DFT results

NaGeP [#156]
functional: RPA@r²SCAN
formation energy from the elements: -0.35 eV/atom

W2CuPt [#47]
functional: HSE06
formation energy from the elements: 0.12 eV/atom